First-principles data

[PBEsol at r2SCAN's lattice] Si, N at a substitutional site (N(Si)), defect charge 0, point group C3v: average N–Si bond length (3 bonds of the defect N, 64-site supercell, single k-point) = 1.862 Å